compound	space group	system	functional	strain averaged over the two transverse directions [%]
TiSiC2	P3m1	+2.25% uniaxial strain along [11-20]	r2SCAN meta-GGA	-0.721